Simulation summary

amorphous SiO2 with a surface OH density of 4.1 nm⁻², band of the C-C stretch of CH3 bonded to C (mixed with the N-C stretch of CH3 bonded to N; N-C stretch of CH2 bonded to C and N; the higher in wavenumber of 2 such; one mode per cell) at the reacting site after the step O-H* + (O)2Hf(NEtMe)2* → (O)3Hf(NEtMe)* + HNEtMe (earlier: Hf(NEtMe)4 binds at O-H and loses NEtMe as HNEtMe, then the grafted group loses NEtMe as HNEtMe to another O-H), lateral cell size 1.5 nm²; PBEsol (remark: not checked against measurements; one small patch, and a learned potential made the glass; the product may have lower forms; rough, from few k-points); in-plane infrared intensity Ix + Iy per cell 28 km/mol
otherwise H-terminated Si(110), band of the bend of SiH bonded to three Si (4 modes per cell) beside the reacting site before the step SiH2Cl2(g) → SiH2Cl* + Cl* (at two bonded surface atoms (bare Ge and bare Ge)), lateral cell size 1.3 nm²; PBEsol (remark: not checked against measurements; rough, from few k-points); in-plane infrared intensity Ix + Iy per cell 1200 km/mol